Ni₂Pt₃ (R3̄m)
functional: r2SCAN meta-GGA
shear modulus of elasticity: 95.0 GPa
modulus of elasticity: 251 GPa
lateral contraction ratio ν: 0.32
density: 16.9 g/cc
bulk modulus of elasticity: 230 GPa
universal anisotropy: 0.57

BaSr2In3 (P4/mmm)
functional: r2SCAN meta-GGA
Ba-site Vzz: -3.14 ×10²¹ V/m²
asymmetry parameter η of the Ba EFG tensor: 0.00
magnitude of CQ(Ba): 17.9 MHz
position of the highest-frequency peak in the barium NQR spectrum: 8.95 MHz
Sr-site Vzz: 0.44 ×10²¹ V/m²
asymmetry parameter η of the Sr EFG tensor: 0.00

BaCuPS₄ (I4̄)
functional: r²SCAN+SOC
valence-band spin splitting: 0.00 meV
magnitude of the conduction-band spin splitting: 6 meV

SrCuF₆ (R3̄m)
functional: r2SCAN meta-GGA
magnetic polarization J: 0.12 T
spin polarization at EF: 100 %

Tl₂HfSe₃ (P2₁/m)
functional: r²SCAN+rVV10
DOS effective mass md* of the conduction band: 1.9 m0
effective density of states in the conduction band at room temperature: 6.6e+19 per cm³
CB1–CB2 separation: 0.00 eV
effective mass of holes: 0.32 m0
hole density-of-states effective mass: 0.47 m0
effective DOS Nv (T = 300 K): 8.1e+18 per cm³

Sr₇Sn(BO₃)₆ (R3̄)
functional: r²SCAN+SOC
valence-band spin splitting: 0.00 meV
valence-band spin-splitting strength αv: 0.00 eV Å
magnitude of the conduction-band spin splitting: 0.00 meV
spin-splitting parameter α of the conduction band: 0.00 eV Å

W6Fe6C (Fd-3m)
functional: r2SCAN meta-GGA
elastic stiffness C11: 438 GPa
elastic stiffness C12: 179 GPa
elastic stiffness C44: 137 GPa

Pr(HPO₃)(H₂PO₂)·2H₂O (P2₁2₁2₁)
functional: HSE06 hybrid DFT
remark: 4f levels left out
calculated Eg (direct): 7.35 eV

Eu₂Pb (Pnma)
functional: r2SCAN meta-GGA
elastic stiffness C44: 16.6 GPa
elastic stiffness C55: 21.3 GPa
elastic stiffness C66: 25.3 GPa

CaMg4Zn (Pmma)
functional: r2SCAN meta-GGA
ε1 at 633 nm: -23
imaginary part of the dielectric function at 633 nm: 18

Y2Ga2Ge (C2/m)
functional: r2SCAN meta-GGA
first-neighbor distance r(Ga–Ga): 2.36 angstrom
shortest Ga–Ge distance: 2.47 angstrom
shortest Y–Ga distance: 2.92 angstrom
shortest Y–Ge distance: 3.02 angstrom

Sr₂GaAl₃ (Pmm2)
functional: r2SCAN meta-GGA
density of states at the Fermi level: 0.45 per eV per atom